aqueous H2O2 + NH3 oxidation of the Ge–H bond of GeH3-H, extra explicit H2O: 3, etchant: 1 M and preassociated, oxidation: single-step | ωB97M-V/C-PCM//B3LYP-D4 (remark: this method missed its lab check; probably too high, as this functional overestimates saddles with a long O-O bond) | Gibbs energy of the transition state relative to the separated reactants (Ge-O forms, H-O forms, Ge-H breaks, O-O breaks and H transfer, 25 °C) 179.1 kJ/mol
aqueous cleavage of the Ga-O bond of Ga(OH)2(H2O)-OZn(OH)(H2O)2 (a cluster model of an oxide of In, Ga, Zn or Sn, such as IGZO or ITO) by OH⁻, with 3 extra water molecules treated explicitly, 1 mol L⁻¹ etchant, via hydrolysis | LC-ωPBE-D3(BJ)/SMD//B3LYP-D4 (remark: this method missed its lab check; includes the metal's uptake of water; the metal may hold too few waters; forms with a further bridge, which can be much lower, were left out) | Gibbs energy of the transition state relative to the separated reactants (Ga-O breaks, 25 °C) 3.6 kJ/mol
hydrolysis of the Si–Br bond in Si(SiH3)3–Br (a cluster model of halogen-etched silicon) in aqueous solution, no further explicit waters, etchant at 1 mol/L, direct path with no adduct | ωB97M-V/C-PCM//B3LYP-D4 (remark: this method missed its lab check; no saddle was found, so a constrained structure stands in for it) | Gibbs energy of the transition state relative to the separated reactants (Si-O forms and Si-Br breaks, 25 °C) 93.6 kJ/mol
Hf-O bond cleavage of the Hf silicate cluster model Hf(OH)3-OSi(OH)3 by acid hydrolysis with H3O⁺ in water, with 3 extra water molecules treated explicitly, 1 mol L⁻¹ etchant, via hydrolysis | LC-ωPBE-D3(BJ)/SMD//B3LYP-D4 (remark: this method missed its lab check; includes the metal's uptake of water; the metal may hold too few waters; forms with a further bridge, which can be much lower, were left out) | Gibbs energy of the transition state relative to the separated reactants (Hf-O breaks, 25 °C) -0.2 kJ/mol
the aqueous cleavage of the Al-N bond of Al(OH)2(H2O)-NHAl(OH)2(H2O) (a cluster model of AlN) by water, 3 further explicit waters, in pure water, hydrolysis | PBE0-D3(BJ)/SMD//B3LYP-D4 (remark: this method missed its lab check; includes the metal's uptake of water; the metal may hold too few waters; forms with a further bridge, which can be much lower, were left out) | Gibbs energy of the transition state relative to the separated reactants (Al-N breaks, 25 °C) 39.9 kJ/mol
the aqueous cleavage of the Si-N bond of SiF2-NH in the ring SiF2NH(SiH2NH) (a cluster model of silicon nitride) by acid hydrolysis with H3O⁺, 3 further explicit waters, etchant at 1 mol/L, direct path with no adduct | r²SCAN-D4/SMD//B3LYP-D4 (remark: this method missed its lab check; no saddle was found, so a constrained structure stands in for it) | Gibbs energy of the transition state relative to the separated reactants (Si-O forms, Si-N breaks and H transfer, 25 °C) 41.0 kJ/mol
aqueous oxidation of the Ge-H bond of GeH2(GeH3)-H (a germanium cluster model) by H2O2 with HCl, extra explicit H2O: 3, etchant: 1 M and preassociated, oxidation: single-step | ωB97M-V/C-PCM//B3LYP-D4 (remark: this method missed its lab check; probably too high, as this functional overestimates saddles with a long O-O bond) | Gibbs energy of the transition state relative to the separated reactants (Ge-O forms, H-O forms, Ge-H breaks and O-O breaks, 25 °C) 136.5 kJ/mol
aqueous oxidation of the Si-Si bond of SiH3-SiH3 (a cluster model of silicon) by H2O2 with H3O⁺, extra explicit H2O: 3, etchant: 1 M and preassociated, oxidation: single-step | ωB97M-V/SMD//B3LYP-D4 (remark: this method missed its lab check) | Gibbs energy of the transition state relative to the separated reactants (2 Si-O bonds form, Si-Si breaks, O-O breaks and 2 H transfers, 25 °C) 132.7 kJ/mol
aqueous oxidation of the Ge-Ge bond of GeH3-GeH3 (a cluster model of germanium) by H2SO5, extra explicit H2O: 3, etchant: 1 M and preassociated, oxidation: single-step | ωB97M-V/SMD//B3LYP-D4 (remark: this method missed its lab check; probably too high, as this functional overestimates saddles with a long O-O bond) | Gibbs energy of the transition state relative to the separated reactants (2 Ge-O bonds form, Ge-Ge breaks, O-O breaks and 2 H transfers, 25 °C) 153.4 kJ/mol
the aqueous cleavage of the Si-O bond of Si(CH3)2(OH)-OSiH3 (a cluster model of a low-k organosilicate) by HF with H3O⁺, 3 further explicit waters, etchant at 1 mol/L, its parts already together, direct path with no adduct | PBE0-D3(BJ)/SMD//B3LYP-D4 (remark: this method missed its lab check) | Gibbs energy of the transition state relative to the separated reactants (Si-F forms, Si-O breaks and 2 H transfers, 25 °C) 87.9 kJ/mol
the aqueous cleavage of the Sc-O bond of Sc(OH)F(H2O)-OSc(OH)2(H2O) (a cluster model of Sc2O3) by OH⁻, 3 further explicit waters, etchant at 1 mol/L, hydrolysis | r²SCAN-D4/SMD//B3LYP-D4 (remark: this method missed its lab check; includes the metal's uptake of water; the metal may hold too few waters; forms with a further bridge, which can be much lower, were left out) | Gibbs energy of the transition state relative to the separated reactants (Sc-O breaks, 25 °C) -61.5 kJ/mol | Gibbs energy of the product complex relative to the separated reactants (25 °C) -73.0 kJ/mol